First-principles data

We ran DFT-r2SCAN on Zr8C4N3 (C2/m) (remark: 100% if the elements aren't told apart) and found that its area fraction of the dominant facet family in the Wulff shape is 33 %.
We ran r2SCAN+rVV10 on In2AsSe (P4/mmm) (remark: 63% if the elements aren't told apart) and found that its area fraction of the dominant facet family in the Wulff shape is 43 %.
When Sn3Hg5Ba2 (Ibam) is calculated with r2SCAN+rVV10 (remark: 38% if the elements aren't told apart), the area fraction of the dominant facet family in the Wulff shape is 25 %.
We ran r2SCAN+rVV10 on SnHgCu2Te3Se (Cm) (remark: 25% if the elements aren't told apart) and found that its area fraction of the dominant facet family in the Wulff shape is 16 %.
We ran DFT-r2SCAN on In3Bi2O8 (Pm) and found that its area fraction of the dominant facet family in the Wulff shape is 61 %.
When AlCo3Mn2 (Cmmm) is calculated with DFT-r2SCAN (remark: 42% if the elements aren't told apart), the area fraction of the dominant facet family in the Wulff shape is 18 %.
When ReNb2Ta3 (Cmmm) is calculated with r2SCAN+rVV10 (remark: 65% if the elements aren't told apart), the area fraction of the dominant facet family in the Wulff shape is 40 %.
We ran DFT-r2SCAN on Fe8Co2Ge (C2/m) (remark: 29% if the elements aren't told apart) and found that its area fraction of the dominant facet family in the Wulff shape is 16 %.
When Sc3PbTe2 (Immm) is calculated with r2SCAN+rVV10 (remark: 82% if the elements aren't told apart), the area fraction of the dominant facet family in the Wulff shape is 50 %.
We ran DFT-r2SCAN on Mg2TaIr3 (Cmmm) (remark: 66% if the elements aren't told apart) and found that its area fraction of the dominant facet family in the Wulff shape is 39.8 %.
We ran DFT-r2SCAN on ZnPt3Sc4 (R-3m) (remark: 54% if the elements aren't told apart) and found that its area fraction of the dominant facet family in the Wulff shape is 30 %.
We ran DFT-r2SCAN on Ce2ZrN3 (Immm) (remark: 85% if the elements aren't told apart) and found that its area fraction of the dominant facet family in the Wulff shape is 50 %.
When VCr2Si6 (C222) is calculated with DFT-r2SCAN (remark: 62% if the elements aren't told apart), the area fraction of the dominant facet family in the Wulff shape is 38 %.
When famatinite-type Cu3AsSe4 is calculated with r2SCAN+rVV10 (remark: 72% if the elements aren't told apart), the area fraction of the dominant facet family in the Wulff shape is 57 %.
When Mn13Fe3 (Amm2) is calculated with DFT-r2SCAN (remark: 52% if the elements aren't told apart), the area fraction of the dominant facet family in the Wulff shape is 39 %.
When AuLaCaSi3 (Fmmm) is calculated with DFT-r2SCAN (remark: 86% if the elements aren't told apart), the area fraction of the dominant facet family in the Wulff shape is 59 %.
When Sc3AsS2 (Immm) is calculated with r2SCAN+rVV10 (remark: 100% if the elements aren't told apart), the area fraction of the dominant facet family in the Wulff shape is 67 %.
We ran r2SCAN+rVV10 on PbTlLi6 (R-3m) (remark: 34% if the elements aren't told apart) and found that its area fraction of the dominant facet family in the Wulff shape is 24 %.
We ran DFT-r2SCAN on Ta4TiS10 (P-1) and found that its area fraction of the dominant facet family in the Wulff shape is 82 %, its flatness of the Wulff polyhedron is 7.63 and its degree of elongation of the equilibrium particle shape is 1.26.
When TiTa4W3 (R3m) is calculated with DFT-r2SCAN (remark: 54% if the elements aren't told apart), the area fraction of the dominant facet family in the Wulff shape is 31 %.
We ran DFT-r2SCAN on Ga3Co6Fe (P2_1/m) (remark: 31% if the elements aren't told apart) and found that its area fraction of the dominant facet family in the Wulff shape is 22 %.
When Mn4Co4GeSi3 (Pm) is calculated with DFT-r2SCAN (remark: 28% if the elements aren't told apart), the area fraction of the dominant facet family in the Wulff shape is 15 %.
We ran r2SCAN+rVV10 on Hg2ZnS3 (Cc) and found that its area fraction of the dominant facet family in the Wulff shape is 33 % and its equilibrium crystal shape (ECS) sphericity Ψ is 0.91.
When Y4AsSe3 (I4/mmm) is calculated with r2SCAN+rVV10 (remark: 98% if the elements aren't told apart), the area fraction of the dominant facet family in the Wulff shape is 64 %.
When Ti4CN (P2_1/c) is calculated with DFT-r2SCAN (remark: 41% if the elements aren't told apart), the area fraction of the dominant facet family in the Wulff shape is 20 %.
We ran DFT-r2SCAN on Sc3GeSe2 (Immm) (remark: 85% if the elements aren't told apart) and found that its area fraction of the dominant facet family in the Wulff shape is 51 %.
We ran r2SCAN+rVV10 on Th5AsSe4 (Immm) (remark: 99% if the elements aren't told apart) and found that its area fraction of the dominant facet family in the Wulff shape is 66 %.